1. NiCuSi$_{4}$ in P4/mmm, tetragonal, spin-orbit: if heavy: r2SCAN with the coupling to phonons r2SCAN electronic specific heat coefficient γ, including any spin-orbit correction 7.69 mJ/(mol K²)
2. Na$_{2}$Li$_{2}$Ba$_{5}$Pb$_{2}$Sb$_{4}$ in P-3m1, trigonal: r²SCAN total magnetic moment per atom 0.0 μ_B/atom
3. CsAg$_{4}$GaSnAs$_{4}$Se$_{12}$ in I-4, tetragonal: HSE06 calculated smallest valence-to-conduction band separation at the same k-point 1.68 eV, bandgap calculated with spin–orbit coupling (SOC) 1.58 eV
4. delafossite CuAlO$_{2}$ in R-3m, rhombohedral, temperature: 300: r²SCAN phonon thermal conductivity κ$_{ph}$ in the direction where it is highest, from the Boltzmann equation with r2SCAN at 300 K 74.79 W/mK, isotopically pure average lattice thermal conductivity at 300 K (r2SCAN, BTE) 63.25 W/mK, four-phonon contribution to the total scattering rate of heat-carrying phonons at 300 K (BTE, r2SCAN) 8.9 %, Λ$_{50}$ at 300 K (phonon BTE, r2SCAN) 83.8 nm, lattice thermal conductivity κ$_{L}$ in the c direction at 300 K from the phonon BTE with the r2SCAN functional 74.79 W/mK; vs experiment: thermal conductivity 3.5 W/(m K) (delafossite, 298 K)
5. Sr3ScAs3 in Cmce: r²SCAN D$_{calc}$ 4.11 g/cm³, energy relative to competing phases 43 meV per atom, E$_{coh}$ per atom 3.97 eV per atom
6. Ta$_{2}$Te$_{3}$ in C2/m, monoclinic: rev-vdW-DF2 calculated E$_{gap}$ 0.0 eV
7. TiRuBeSn in F-43m, cubic: r²SCAN bulk modulus B 172 GPa
8. Tl$_{2}$Pb$_{2}$O$_{3}$ in I2$_{1}$3, cubic: HSE06 calculated E$_{gap}$ 2.7 eV
9. LiMg$_{2}$Ag in Fm-3m, cubic: r²SCAN D$_{calc}$ 3.70 g/cm³, energy relative to competing phases -21 meV per atom, E$_{coh}$ per atom 2.16 eV per atom, N(E$_{F}$) 0.32 per eV per atom
10. Mg$_{5}$Al$_{6}$O$_{14}$ in P-1, triclinic: r²SCAN bulk modulus B 188 GPa
11. (111)-oriented alpha-HgI$_{2}$ surface in P4$_{2}$/nmc, tetragonal: r2SCAN+rVV10 E$_{surf}$ 0.2 J/m²
12. LuSi$_{3}$O in P-3m1, trigonal, temperature: 300: r2SCAN+rVV10 phonon thermal conductivity κ$_{ph}$ in the direction where it is highest, from the Boltzmann equation with r2SCAN at 300 K 21.54 W/mK, isotopically pure average lattice thermal conductivity at 300 K (r2SCAN, BTE) 16.32 W/mK, four-phonon contribution to the total scattering rate of heat-carrying phonons at 300 K (BTE, r2SCAN) 4.6 %, Λ$_{50}$ at 300 K (phonon BTE, r2SCAN) 41.6 nm, a-axis lattice thermal conductivity at 300 K (r2SCAN, phonon BTE) 21.54 W/mK, component of the lattice thermal conductivity tensor along b at 300 K (DFT-r2SCAN, BTE) 21.54 W/mK
13. (021)-oriented MgTiB$_{4}$ surface in Pmmm, orthorhombic: r²SCAN E$_{surf}$ 2.3 J/m²
14. LuHO in P2$_{1}$/c, monoclinic: DD-r2SCANH with spin-orbit coupling DD-r2SCANH minimum direct gap minus fundamental gap 0.18 eV
15. CeTa$_{3}$S$_{6}$ in P6$_{3}$22, hexagonal: HSE06 calculated smallest valence-to-conduction band separation at the same k-point 1.16 eV
16. Sc$_{8}$OsIr$_{7}$ in Pm-3m, cubic: r²SCAN bulk modulus B 181 GPa
17. CrMoO$_{3}$ in R3c, rhombohedral: r2SCAN+U calculated smallest valence-to-conduction band separation at the same k-point 2.86 eV, bandgap calculated with spin–orbit coupling (SOC) 1.88 eV
18. Li$_{4}$Al$_{3}$Te$_{6}$I in R3, rhombohedral: r²SCAN cell volume per atom 30 Å³/atom
19. AcP in Fm-3m, cubic, temperature: 300: Boltzmann equation in r2SCAN average κ$_{L}$ at 300 K (BTE, r2SCAN) 11.31 W/mK, lowest directional κ$_{L}$ at 300 K (r2SCAN, phonon BTE) 11.31 W/mK, ratio of maximum to minimum directional lattice thermal conductivity at 300 K from the Boltzmann transport equation with the r2SCAN functional 1.00, average relative linewidth ⟨Γ/ω⟩ at 300 K from the r2SCAN phonon Boltzmann equation 2.20 %, off-diagonal fraction κ$_{OD}$/κ$_{L}$ at 300 K (BTE, r2SCAN) 0.00 %
20. (010)-oriented CsHgSb surface in Pbca, orthorhombic: r²SCAN E$_{surf}$ 0.1 J/m²
21. Sr$_{2}$As in R-3m, rhombohedral: optB86b-vdW D$_{calc}$ 3.22 g/cm³, energy relative to competing phases 125 meV per atom, N(E$_{F}$) 0.68 per eV per atom
22. Zn$_{2}$InAsSe$_{2}$ in P3m1, trigonal: r2SCAN+rVV10 G-modulus 28 GPa, Young's modulus E 73 GPa
23. ZrGe$_{3}$As$_{4}$ in R-3m, rhombohedral: r²SCAN cell volume per atom 20 Å³/atom
24. (210)-oriented perovskite SrRhO$_{3}$ surface in Pnma, orthorhombic: r²SCAN workfunction 4.8 eV
25. OF$_{2}$ in Imm2, orthorhombic: HSE06 calculated smallest valence-to-conduction band separation at the same k-point 5.05 eV
26. (101)-oriented RhGa$_{3}$ surface in P4$_{2}$/mnm, tetragonal: r²SCAN E$_{surf}$ 1.0 J/m²
27. Lu2Si2O7 in C2/m, (110) surface: r²SCAN ionization potential (IP) 6.8 eV
28. rhombohedral CuScO$_{2}$, temperature: 300: r2SCAN+U Γ$_{4ph}$/Γ$_{total}$ of heat-carrying phonons at 300 K (r2SCAN+U, BTE) 17.1 %, phonon mean free path at 50% cumulative lattice thermal conductivity at 300 K (BTE, r2SCAN+U) 77.5 nm, enhancement of lattice thermal conductivity by isotopic purification at 300 K (r2SCAN+U) 2.1 %
29. AuInSiTe4 in P222: HSE06 calculated E$_{gap}$ 0.8 eV
30. GaSi$_{2}$PO$_{2}$N$_{4}$ in I-42d, tetragonal: r²SCAN total magnetic moment per atom 0.0 μ_B/atom
31. (0001)-oriented DyZrB$_{4}$ surface in P6/mmm, hexagonal: r²SCAN workfunction 3.0 eV
32. BaNbVO$_{6}$ in Pmc2$_{1}$, orthorhombic: r2SCAN+rVV10 cell volume per atom 13 Å³/atom